PbSi4C3Ge2 (R3m, no. 160), at 8 GPa | r2SCAN+rVV10 | atomic volume 14 A^3/atom